Calculated properties

ωB97M-V//ωB97X-D3(BJ) gives the dipolar dissociation (DD) channel e⁻ + SeO2(OH)2 → [OH]⁻ + [SeO2(OH)]⁺ + e⁻ (gas phase) (remark: not checked against measurements) a thermodynamic threshold energy at 0 K of 11.52 eV. scalar-relativistic r2SCAN predicts that an isolated neutral Ti–Mo atom pair (for the lowest-energy unrestricted determinant found) has a 2M_S at R = 1.2 Å of 0.00, a 2M_S at R = 1.3 Å of 0.00, a 2M_S at R = 1.4 Å of 0.00, a 2M_S at R = 1.5 Å of 0.00 and a 2M_S at R = 1.6 Å of 2. HSE06 ΔSCF predicts that a Si atom (bonded to 3 Si at 2.36 to 2.38 Å and 1 Ge at 2.38 Å; 2.6 Å from the defect's centre; 3.2 Å into the Si0.75Ge0.25 from the interface) at interstitial H (charge -1; 3.4 Å into the Si0.75Ge0.25 from the interface) in a stack of SiO2 on Si0.75Ge0.25(001) pseudomorphic to Si (remark: atoms' shifts narrowly missed their lab check; one small model of the interface; the alloy is an ordered stand-in; the frozen core made Si's shifts 12% too large in test molecules) has a Si 2p chemical shift relative to the same atom in the absence of the defect of -0.58 eV. HSE06 ΔSCF on r2SCAN+rVV10 geometries predicts that an N atom (in C9H27N3Sn; bonded to H, 2 C and Sn; donating an H bond to O) of reacted Sn(iPr)(NMe2)3 (turned into C9H27N3Sn (with H2 from the slab, on O)) on α-cristobalite SiO2(101) surface with 4.9 single silanol groups per nm² (adsorbed at an areal density of 0.61/nm²) (remark: its lab check passed, but had no case like this; other products may be lower) has an E_B(N 1s) (adsorbate-free surface E_vac = 0, calibrated to one experimental line) of 405.82 eV. PBEsol on r2SCAN geometries predicts that one impact of a neutral 25 eV Cl atom on bare monoclinic HfO2(-111) (incident along the normal, aimed at a point 0.1 Å from the highest Hf atom, on a line that passes 1.69 Å from O at the top and 0.10 Å from Hf 0.9 Å below the top, slab at 0 K) (remark: not checked against measurements; one trajectory, not a mean; too near zero to tell its sign) has a reaction energy for initial slab + free projectile → relaxed slab + outgoing species at rest of 0.11 eV. ωB97M-V//ωB97X-D3(BJ) predicts that the gas-phase dissociative electron attachment e⁻ + MnMe(CO)2 → Mn(CO)2 + CH3⁻ (remark: not checked against measurements) has a thermodynamic threshold energy at 0 K of 2.40 eV. optB88-vdW//r2SCAN+rVV10 predicts that the reaction AlEt3 → AlEt2* + Et* (AlEt3 = triethylaluminium) at a full inhibitor layer of (dimethylamino)trimethylsilane (bound by SiMe3(NMe2) → SiC5H14N* + ½ H2; 1.9 per nm²), less one molecule per cell, on Ru (0001), bare (slab cell with a surface area of 1.57 nm²) (remark: not checked against measurements) has a transition-state level, with the zero of energy at the separated reactants of -2.07 eV and a ΔE‡ (from the adsorbed state) of 0.04 eV. B2GP-PLYP-D3(BJ)//ωB97X-D3(BJ) gives the gas-phase dissociative ionization e⁻ + GaBr3(thf) → GaBr3⁺ + THF + 2 e⁻ (thf: tetrahydrofuran) (remark: not checked against measurements) a thermodynamic threshold energy at 0 K of 11.58 eV. DFT-r2SCAN gives C on B's site in BN [F-43m] (in its lowest form at each charge) (remark: not checked against measurements) an isotropic elastic dipole in charge state +1 with the Fermi level at the VBM (positive for lattice expansion) of -2.7 eV. rev-vdW-DF2 gives a bilayer of WSSe (S-W-Se from the bottom) in AbA AbA stacking (stacking sequence read from the bottom up, capital letters denote anions) (remark: not checked against measurements) a Δφ (electrostatic potential in vacuum, above minus below) of 1392.7 mV. r2SCAN+rVV10 gives a coherent epitaxial Rh film on Al(111) an equibiaxial mismatch strain ε_xx = ε_yy relative to the film's own fcc (111) (tensile > 0) of 5.3 %. DFT-r2SCAN gives an In atom (bonded to 6 O; 2.62 Å from the defect) at an O vacancy holding one H (charge +1; as H on metal; the missing O was bonded to 2 In and 2 Zn; nearest metals Zn at 1.8 Å, Zn at 1.9 Å, In at 2.2 Å, In at 2.6 Å and Ga at 3.4 Å) in amorphous In-Ga-Zn-O (In:Ga:Zn = 2:1:2) (remark: such values missed their lab check, which had only other elements; a learned potential made the glass) a C_Q (e²qQ/h) of ¹¹⁵In of 217 MHz and a η (EFG) of 0.87. ωB97M-V//ωB97X-D3(BJ) gives electron-attachment-induced CO loss from gas-phase MnH(CO) giving MnH⁻ (remark: not checked against measurements) a thermodynamic threshold energy at 0 K of -0.22 eV. r2SCAN+rVV10 on r2SCAN geometries gives one excess K atom in hydrogenated a-Si with 10% H (+1 charge state, average over supercells) (remark: not checked against measurements; a learned potential made the glass; charge or spin leaves the guest in some cells; a saddle is unconfirmed; a lower path may be missing) a migration energy barrier to a distance of 10 Å, referenced to the lowest site of 3.57 eV. HSE06 + a hydrogenic model with r2SCAN's band mass gives interstitial Li in zinc-blende ZnSe [F-43m] (remark: a lower state may be missing; the host's gap may be too narrow; this method missed its lab check) a charge-state transition level (+1/0) referenced to the VBM of 2.40 eV and a charge-state transition level (+1/0) under the CBM of 0.02 eV. When ZnSe (F-43m) is measured, the defect level below the conduction band is 26 meV (for Li, donor, interstitial, approximate) and the defect level below the conduction band is 21 meV (for Li, donor, interstitial Li). DFT-HSE06 predicts that a Ga vacancy with added 3 H near the interface of amorphous Al2O3 on amorphous InGaZnO4 (0.4 Å into the amorphous InGaZnO4 from interface 1) (remark: one site in one model; not checked against measurements) has a total energy gain from adding 3 free H atoms, with the Fermi level at the bottom of the conduction band of amorphous InGaZnO4 of 11.25 eV. ωB97M-V with measured sublimation enthalpies and rev-vdW-DF2's formation energy of the solid predicts that the reaction Ta(CH3)3Cl2(g) + 6 SiH3Cl(g) → TaSi2(s) + 3 SiH2Cl2(g) + SiCl2(g) + 9/2 H2(g) + 3 CH4(g) (remark: this method missed its lab check) has a reaction enthalpy ΔH at T = 298 K of -3.21 eV. LAK on r2SCAN geometries gives an In atom (bonded to 6 O at 2.15 to 2.32 Å) in amorphous In-Ga-Zn-O (In:Ga:Zn = 3:1:1) (defect-free quenched configuration #3) (remark: such values missed their lab check, which had only other elements; a learned potential made the glass) a C_Q (e²qQ/h) of ¹¹⁵In of -140 MHz. r2SCAN-D4//ωB97X-D3(BJ) predicts that the gas-phase dissociative electron attachment e⁻ + InMe2(OSiMe3) → InMe2 + OSiMe3⁻ (remark: not checked against measurements) has a thermodynamic threshold energy at 0 K of 1.22 eV. PBE0-D3(BJ) predicts that the gas-phase reaction MoCl5(NHMe2) → MoCl5 + HNMe2 has a reactant Mo-N distance to the leaving group of 2.352 Å, a total Mayer-Wiberg bond order to the leaving ligand of 0.36, a compliance-based force constant of the bond that breaks of 88 N/m, an atoms-in-molecules (AIM) charge on the leaving ligand in the reactant of 0.17 e and a vertical electronic dissociation energy (unrelaxed fragments) of 172 kJ/mol. DFT-r2SCAN predicts that Ni_{i} in pentatitanium trisilicide (Ti5Si3) [P63/mcm] (remark: not checked against measurements; a lower electronic state may exist) has a dissolution energy of Ni, referenced to bulk Ni of 0.45 eV. DFT-r2SCAN gives an O atom (bonded to 3 In and 1 Zn; 3.89 Å from the defect) at an O vacancy (charge +2; the missing O was bonded to 1 In, 1 Ga and 1 Zn; nearest metals In at 2.6 Å, Zn at 2.9 Å and Zn at 3.4 Å) in reduced-density amorphous InGaZnO4 (ρ = 5.24 g cm⁻³) (remark: such values missed their lab check; a learned potential made the glass; includes a lasting rearrangement of the glass) an oxygen-17 quadrupolar coupling C_Q of 4.31 MHz and a η (EFG) of 0.63. PBE0-D3(BJ)/SMD//B3LYP-D4 gives the aqueous oxidation of the Si-Si bond of Si(OH)3-SiH2BH3⁻ (a cluster model of boron-doped silicon) by H2O2 (3 additional explicit water molecules, 1 M etchant, stepwise oxidation) (remark: this method missed its lab check; a lower path may exist) an overall free-energy barrier ΔG‡ (25 °C, largest climb from the reactants or any earlier minimum) of 108.9 kJ/mol and a log10(k_Eyring/s⁻¹) per bond at 25 °C with 1 mol/L etchant of -6.3. DFT-HSE06 predicts that F_i defect in amorphous Ga-Zn oxide, cation ratio Ga:Zn = 1:5 (fluoride site at q = -1, F–Zn bond lengths 1.93 and 1.99 Å, Fermi level at the CBM, referenced to ½F2) (remark: a learned potential made the glass; not checked against measurements; one site in one model) has an E_f (q = -1) of -3.43 eV. RPBE on rescaled rev-vdW-DF2 geometries predicts that Ta substituting for one Mo atom 2.3 Å beneath the stepped Mo(321) surface (remark: the same calculation in rev-vdW-DF2 missed its lab check on pure metals) has an E_f(Ta_Mo) with respect to solid Ta and Mo of -0.50 eV and a ΔE_seg (this site minus the equivalent site at 4.0 Å depth) of -0.01 eV. transition-state theory on optB88-vdW//r2SCAN+rVV10 gives the reaction Hf(NMe2)4 → C8H23HfN4* + H* (by C-H scission, on the surface's metal atoms; Hf(NMe2)4 = tetrakis(dimethylamido)hafnium) at a full inhibitor layer of 3-hexyne (bound by hexyne → C6H9* + ½ H2; 2.8 per nm²) on bare TiN(100) slab (10 Pa gas pressure, 1.78 nm² cell) (remark: not checked against measurements; from a constrained structure, not a true saddle; its electronic state is in doubt; with estimated vibrations) an Arrhenius activation energy E_a with the adsorbed state as initial state, T = 250 °C of 1.44 eV and a common logarithm of the forward reaction rate coefficient (per second, from the adsorbed state) at 250 °C of -6.1. PBE0-D3(BJ)//ωB97X-D3(BJ) gives gaseous Ru(dmpd)⁻ (triplet, anion of: (2,4-dimethylpentadienyl)ruthenium) (remark: the singlet is spin-contaminated, so the true gap is probably about twice this) a relative electronic energy of the singlet (triplet = 0) of 0.27 eV. HSE06-D3(BJ)//r2SCAN+rVV10 gives the reaction phenol → OPh* + H* (by O-H scission, opening one of the surface's Si-N bonds) on amorphous Si3N4 film surface with NH2 and NH site densities of 4.3 and 4.3 nm⁻², respectively (slab cell with a surface area of 1.16 nm²) (remark: not checked against measurements; its edge-sharing tetrahedra may be unusually reactive; one patch of a glass that a learned potential made; the slab has a lower form) a reaction energy before product desorption, relative to the separated reactants of -1.41 eV. optB88-vdW//r2SCAN+rVV10 gives the reaction MoCl5 → MoCl4* + Cl* at a full inhibitor layer of 1-hexyne (bound by BuCCH → C6H9* + ½ H2; 5.4 per nm²) on W (110), bare (slab cell with a surface area of 1.48 nm²) (remark: not checked against measurements) a reaction energy before product desorption, relative to the separated reactants of 0.28 eV. ωB97X-D3(BJ) predicts that gaseous SiCl(NMe2)⁺ (doublet, cation of: chloro(dimethylamido)silicon) has a net Hirshfeld charge on the Si atom of 0.66 e, a net Hirshfeld charge on the Cl atom of 0.09 e, a Hirshfeld group charge q(NMe₂) of 0.26 e, a Hirshfeld spin density on Si of 0.75, a Hirshfeld spin density on Cl of 0.15 and a Hirshfeld spin on the dimethylamide ligand of 0.10. DFT (LDA) predicts that Hf0.5Zr0.5O2 in the tetragonal P42/nmc phase with 6.25% germanium substitution on the cation sublattice (coherent with the (111) plane of the polar phase at +1% biaxial strain, in its own most stable orientation, one SQS supercell (Hf15Zr15Ge2O64)) (remark: the same calculation in r2SCAN+rVV10 missed its lab check) has a mean static relative permittivity at constant strain of 42.5, a strain-clamped static relative permittivity normal to the film, c axis at about 55° to the normal of 31.5, a smallest principal static relative permittivity, strain-clamped of 20.1, an intermediate principal value of the clamped static dielectric tensor of 39.9 and a greatest principal value of the static relative permittivity tensor at zero strain change of 67.4. transition-state theory on r2SCAN+rVV10 gives one H2O molecule in amorphous organosilicate dielectric (SiCOH) containing one -CH3 group per silicon atom (simulated as Si22C22O33H66) (at the bottleneck of one simulation cell, centered 1.71 Å from the nearest atom of the unperturbed glass, shortest guest–host contact H···O 1.87 Å) (remark: not checked against measurements; the glass is a bond-switching model; may hold only below about 10^4 Pa; a lower path may be missing; uncertain by an order of magnitude or more; a real film may be far more permeable) a base-10 logarithm of the gas permeability of that cell in mol/(m·s·Pa) at 25 °C in the dilute limit of -14.0.